First-principles data

- clean AlN(10-10), surface Al atom (bonded to H and 3 N; 0.1 Å below the adsorbate-free surface's top heavy atom) beside intact adsorbed SiH2I2, at a coverage of 1.08/nm²: r2SCAN on r2SCAN+rVV10 geometries (remark: at best metastable, as a reacted form is lower) Bader charge on Al in the ground state 2.38 e, Bader charge of Al with the core hole (hole charge included) 2.58 e
- wurtzite GaN (P63mc), Cd on Ga's site next to interstitial F, charge -1, spin 1/2, about C1 symmetry, nucleus: Ga with 4 N at 1.88 to 1.95 Å, 1.88 Å from the atom with the most spin: PBEsol on HSE06 geometries nuclear quadrupole coupling constant (NQCC) of gallium-69 17.0 MHz, site spin magnetisation (Voronoi-cell integration) 0.004 electrons
- clean Pd(111), ordered monolayer of the amine C6H7N (R-NH2 → RNH2*, R = phenyl), surface density 5.09 molecules per nm², 2 in each cell: BEEF-vdW on rev-vdW-DF2 geometries (remark: this kind of calculation missed its lab check; r2SCAN+rVV10's magnetism here may be an artefact; such changes were mostly too negative; not every molecule is bonded to the surface; without spin, though the layer may be magnetic) Φ_coated − Φ_uncoated -1.68 eV
- hexagonal pentatitanium trisilicide (Ti5Si3) (P6_3/mcm), Mn5Si3 prototype, [2-1-10] tensile loading, all other stresses zero: r²SCAN (remark: run without spin, though a magnetic state lies lower at the highest stress) length of the most stretched Ti–Si bond at 12.5% tensile strain 2.813 Å, length of the most stretched Ti–Si bond at 15% tensile strain 2.872 Å, length of the most stretched Ti–Si bond at 17.5% tensile strain 2.935 Å, length of the most stretched Ti–Si bond at 20% tensile strain 3.036 Å, length of the most stretched Ti–Si bond at 22.5% tensile strain 3.158 Å
- a-InZnO (In:Zn = 5:1), O atom (bonded to 3 In; 3.09 Å from the defect) at an O vacancy (charge +2; the missing O was bonded to 3 In; nearest metals In at 2.3 Å, In at 2.4 Å, In at 2.4 Å, In at 3.2 Å and In at 3.5 Å): r²SCAN (remark: such values missed their lab check; a learned potential made the glass) ¹⁷O quadrupole coupling C_Q (eQV_zz/h) 4.81 MHz, η (EFG) 0.13
- ZrF4·(CH3)2NNH2 adduct preceding gas-phase protolysis to Zr(CH3N(CH3)NH)F3 and HF, singlet state: PBE0-D3(BJ)//ωB97X-D3(BJ) (remark: not checked against measurements) 298 K enthalpy referenced to the isolated reactants -99.5 kJ/mol
- [TiF2(H2O)4]²⁺/[TiF2(H2O)4]⁺ couple in aqueous solution: r2SCAN-D4/SMD//B3LYP-D4 with 12 explicit outer waters (remark: the method's mean absolute error on like measurements is 0.30 V) standard reduction potential vs. SHE -0.13 V
- a-GaZnO (Ga:Zn = 1:1), Ga atom (bonded to 5 O; 3.98 Å from the defect) at an O vacancy (charge +2; the missing O was bonded to 4 Zn; nearest metals Zn at 2.3 Å, Zn at 2.5 Å, Zn at 2.7 Å, Zn at 2.7 Å and Ga at 3.3 Å): LAK on r2SCAN geometries (remark: such values missed their lab check; a learned potential made the glass) ⁷¹Ga quadrupole coupling C_Q (eQV_zz/h) 12.7 MHz
- amorphous In-Ga oxide (In:Ga = 1:2), Ga atom (bonded to 5 O; 2.43 Å from the defect) at interstitial H (charge -1; as a hydroxyl; nearest metals Ga at 2.3 Å, Ga at 2.4 Å, Ga at 2.6 Å, Ga at 3.0 Å and In at 3.3 Å): r²SCAN (remark: not checked against measurements; a learned potential made the glass; metals trap two of the electrons, and in HSE06 such forms are almost never as stable as charge +1; without the cell's charged background, about 0.2 eV higher per unit of positive charge; with the core hole its sign may differ) initial-state Ga 1s core-level binding energy shift relative to the Ga average in the defect-free film 0.14 eV, initial-state gallium 1s core-electron binding energy minus that of the same atom without the defect 0.27 eV
- the second intermediate in the aqueous cleavage of the Si-Ge bond of SiH2(GeH3)-GeH3 (a cluster model of SiGe) by F⁻, 1 further explicit water, etchant at 1 mol/L, associative path; at this point: with the bond broken and a new group on the center: ωB97M-V/SMD//B3LYP-D4 Si-Ge Wiberg bond order (bond to the leaving group) 0.07, partial charge on the central Si from IAO population analysis 0.89 e, leaving Ge atom charge (IAO) -0.33 e, Wiberg bond order of the new Si–F bond 0.54
- silicon nitride wet-etch step in which H2O cleaves the Si-N bond of the model cluster Si(NH2)2(OH)-NHSiH3 in aqueous solution, associative mechanism, in pure water, 2 extra water molecules treated explicitly: ωB97M-V/SMD//B3LYP-D4 (remark: this method missed its lab check) Gibbs free energy of association of the separated reactants into the reactant complex at 25 °C 14.9 kJ/mol, Gibbs free energy of the first transition state (Si-O bond formation and 2 H transfers) relative to the separated reactants at 25 °C 64.6 kJ/mol, G_rel of the 1st intermediate (adduct, T = 25 °C, referenced to separated reactants) -3.6 kJ/mol, ΔG(separated reactants → TS2) at 25 °C (H transfer) 37.5 kJ/mol, Gibbs free energy of the second intermediate (adduct) relative to the separated reactants at 25 °C 36.8 kJ/mol, Gibbs free energy change for forming the third intermediate (adduct) from the isolated reactants at 25 °C 18.8 kJ/mol
- isolated Ta⁰–Pb⁰ atom pair, lowest state found, E(AB) − E(A) − E(B): scalar-relativistic CCSD(T) (remark: not checked against measurements) interaction energy at a separation of 1 Å 343.5 eV, interaction energy at a separation of 1.1 Å 220.8 eV
- the reaction Al(CH3CH(CH2)CH3)2I* → Al(CH3CH(CH2)CH3)2* + I* on Al-terminated D023-ZrAl3(110): rev-vdW-DF2 transition-state Al–I bond length for the bond being broken 3.89 Å, modulus of the imaginary harmonic frequency of the transition structure on a rigid slab 23 cm-1, net Bader charge of the adsorbate at the transition state -0.58 e, E_ZPE(TS) − E_ZPE(IS) -0.01 eV
- gas-phase reaction Ru(C2H5)Cp(CO)2 + Si(OH)3(Si(OH)3) → Ru(Si(OH)3)Cp(CO)2 + Si(OH)3(CH2CH3), second reactant: a molecular model of an oxygen vacancy, which is an Si-Si bond; surface modeled: silica: ωB97M-V//ωB97X-D3(BJ) (remark: not checked against measurements) ΔrH(298 K) -160.5 kJ/mol, ΔG_rxn (100 °C, 1 bar) -163.4 kJ/mol, ΔG_rxn (200 °C, 1 bar) -163.8 kJ/mol, ΔG_rxn (300 °C, 1 bar) -164.1 kJ/mol, ΔG_rxn (400 °C, 1 bar) -164.3 kJ/mol
- amorphous 2:3:1 indium-gallium-zinc oxide, In atom (bonded to 5 O at 2.08 to 2.17 Å), sample 7, generated by quenching, no defect introduced: LAK on r2SCAN geometries (remark: such values missed their lab check, which had only other elements; a learned potential made the glass; the sign means little, as η is near 1) ¹¹⁵In NQCC (C_Q) 158 MHz
- bare cubic TaN(100), distorted, surface Ta atom (bonded to 5 N, and to Cl of the adsorbate; 0.7 Å below the adsorbate-free surface's top heavy atom; one of 2 alike) beside intact adsorbed MoOCl4, coverage 0.65 per nm²: RPBE ΔSCF on r2SCAN+rVV10 geometries (remark: its lab check passed, but had no case like this; the thin slab distorts; the surface is metastable, as it has a lower form; partly dissociated, with a bond stretched by over 18%; the slab is probably too thin, so it may be 0.4 eV off; at best metastable, as a reacted form is lower) Ta 4f7/2 BE shift from the substrate signal 0.02 eV
- cubic BAs (F-43m), interstitial H, net spin 0 μB at charge +1 and 1 μB at charge 0: DD-r2SCAN + one-dimensional multiphonon theory with HSE06 coupling (remark: from an extrapolated curve; other routes probably dominate; such values missed their lab check badly, and real capture can be far faster) direct non-radiative multiphonon capture cross-section for electrons at 300 K, defect initially in charge state +1 6.3e-23 cm²
- bare ZrN(100), ordered monolayer of the thiol C6H6S (R-SH → RS* + ½ H2, R = phenyl), 3.18 molecules per nm², 1 per cell: rev-vdW-DF2 (remark: not checked against measurements) reaction energy per molecule relative to the uncoated surface and gas-phase molecules (negative = favorable) -2.38 eV, areal reaction energy ΔE/A (uncoated surface and gas as reference, ΔE < 0 favorable) -7.6 eV/nm², φ (uncoated substrate) 2.73 eV
- MgO (Fm-3m), Ga on Mg's site next to Na on Mg's site, charge -1, spin 1/2, about C2v symmetry, nucleus: O with 5 Mg at 2.05 to 2.12 Å and 1 Ga at 2.19 Å, 2.19 Å from the atom with the most spin, mean of 2 alike: r2SCAN on HSE06 geometries (remark: this charge is never the stable one; in a test radical the isotropic part was over 25% off the all-electron value) ¹⁷O Fermi contact term -121 MHz, axial component of the ¹⁷O hyperfine tensor, (A∥ − A_iso)/2 -10.3 MHz
- α-cristobalite SiO2(101) with a single-silanol density of 4.9 nm⁻², band of the rock of CH3 bonded to Hf (the lower in wavenumber of 2 such; one mode per cell) at the reacting site after the step O-H* + Hf(MeCp)2Me(OMe) → O-Hf(MeCp)2Me* + MeOH, lateral cell size 1.6 nm²: GGA-PBEsol (remark: such values missed their lab check in r2SCAN+rVV10; the product may have lower forms) harmonic frequency 584 cm-1
- PSG with a 1:8 P:Si atomic ratio (modeled as Si32P4O74), reaction Si-O + CH3OH → Si-OCH3 + H-O of one molecule with one Si-O bond, at a typical Si–O–Si linkage of 132°, breaking bond 1.61 Å, target Si bonded to 4 O, leaving O to 2 Si: PBE0-D3(BJ) on r2SCAN+rVV10 geometries (remark: the glass is a bond-switching model) calculated Eg(Γ) before the molecule arrives 7.79 eV, calculated HOMO–LUMO gap of the reactant-complex cell at Γ 7.06 eV, calculated HOMO–LUMO gap of the transition-state cell at Γ 7.51 eV, calculated Eg(Γ) of the product cell 7.71 eV
- elementary step Mo(NH3)(PF3)4* → Mo(NH2)(PF3)4* + H* on β-Mo2N(001) (Mo/N termination): harmonic transition-state theory on RPBE//rev-vdW-DF2 log₁₀ of the forward rate constant kf (s⁻¹) at 200 °C 3.0, log₁₀ of the forward rate constant kf (s⁻¹) at 300 °C 4.6, log₁₀ of the forward rate constant kf (s⁻¹) at 400 °C 5.8, log10 of the reverse rate constant in s⁻¹ at 300 °C, per site at unit coverages -4.5
- As DB with three Ga back bonds near the HfO2/(110) GaAs interface, 1.2 Å into the GaAs from interface 2, the lower (110) face of GaAs against HfO2, total charge 0, reaction: As• + HF → As-F + H: r²SCAN (remark: one path at one site in one model; the dangling bond's spin starts on another atom; the released atom ends up bonded, not free; an end point may not be fully relaxed; the path dips below its start; the reactants have a lower arrangement; not checked against measurements) initial-state energy relative to the isolated neutral dangling bond and gas-phase HF 0.21 eV
- C diffusion along the Σ9 (114)[1-10] symmetric tilt grain boundary in fcc Ir: RPBE (remark: the same calculation in r2SCAN missed its lab check) relative stability of substitutional C (energy above the lowest-energy C state there) 1.17 eV, energy of the C interstitial relative to the lowest-energy C configuration there 0.00 eV
- parallel bilayer of CdI2-type ZnBr2 on ZrS2 midway between AbC AbC and AbC BcA stacking, anion positions in capital letters, lowest plane first, strained to remove the lattice mismatch: rev-vdW-DF2 (remark: not checked against measurements; sensitive to the choice of valence shells) energy difference ΔE from the AbC AbC configuration 17.36 meV per unit cell, spacing of the atomic planes bounding the van der Waals gap 3.218 Å
- reaction 12/13 ZrAl3(s) + AlH3(N(CH3)3)(g) → 9/13 Al4C3(s) + AlN(s) + 12/13 ZrC(s) + 6 H2(g): optB88-vdW//rev-vdW-DF2 (remark: this method missed its lab check, putting depositions too far uphill) ZPE-uncorrected reaction energy (electronic energies only) -3.21 eV, ΔrG at 200 °C, pi = 1 bar for every gas -6.78 eV, ΔrG at 300 °C, pi = 1 bar for every gas -7.30 eV, ΔrG at 400 °C, pi = 1 bar for every gas -7.84 eV
- clean Nb(110), ordered monolayer of the thiol C4H10S (R-SH → RS* + ½ H2, R = butyl): optB88-vdW on rev-vdW-DF2 geometries (remark: this kind of calculation missed its lab check) optimal packing density among 3.72, 4.34 and 5.21 (lowest energy per molecule) 4.34 molecules/nm²
- third transition state for Si–N bond breaking in silicon nitride wet etching by aqueous H3PO4 (cluster model Si(OH)3-NHSi(OH)3), 3 further explicit waters, etchant at 1 mol/L, associative path; at this point: Si-N breaks and H transfer: B3LYP-D4/C-PCM r(Si–N_leaving) 2.046 Å, absolute value of the imaginary frequency 427 cm-1
- fluorinated anatase TiO2(001), with 4.7 terminal F per nm², etch step HBr(g) → Br (on 1 Ti) + H (on 1 O), with the surface's Ti-F formed (HBr splitting its H-Br bond, starting over Ti and O), 1.28 nm² cell: r2SCAN+rVV10 (remark: not checked against measurements; a higher saddle may lie on the way; the saddle covers only a later part of the step) forward activation barrier starting from the adsorbed reactant 0.20 eV, saddle-point energy relative to the separated reactants -0.11 eV, overall energy barrier (largest energy rise from any state to any later state) 0.20 eV
- o-hafnium dioxide (Pca2_1), Sc replacing Hf (Sc_Hf), charge 0, spin 1/2, about C1 symmetry, nucleus: O with 3 Hf at 2.03 to 2.21 Å, 2.59 Å from the atom with the most spin: HSE (remark: a lower, rearranged state exists; the electron may be partly the host's own) local p-channel spin population (PAW-sphere projection) 0.070 electrons
- Pd/Pt(100) (single adatom): transition-state theory on r2SCAN+rVV10 (remark: this method missed its lab check on barriers; the prefactor is assumed, and may be tenfold off) rate constant kex(25 °C) per path for exchange with a surface atom 11 s⁻¹, rate constant kex(100 °C) per path for exchange with a surface atom 2100 s⁻¹, rate constant kex(250 °C) per path for exchange with a surface atom 840000 s⁻¹, rate constant kex(400 °C) per path for exchange with a surface atom 2.4e+07 s⁻¹
- initially bare W(110), after adding 14.2 F per nm², one impact of a neutral 15 eV Ar atom, incident along the normal, aimed at a point 0.1 Å from the middle of the widest gap between the top atoms, on a line that passes 1.92 Å from F 1.6 Å above the top and 1.74 Å from F 1.2 Å above the top, slab at 0 K: r2SCAN molecular dynamics (remark: one trajectory, not a mean) Ar projectile depth at deepest penetration (from the topmost host atom, positive downward) -1.40 Å, distance of closest approach between the projectile and any F atom 2.03 Å, distance of closest approach between the projectile and any W atom 1.84 Å, maximum recoil energy of any W target atom 2.60 eV, maximum recoil energy of any F target atom 1.63 eV